Computed values

[r2SCAN] orthorhombic La5Sc (space group #65): d ln μ/d ln V of the magnetic moment μ = 3.32, bulk modulus = 23.5 GPa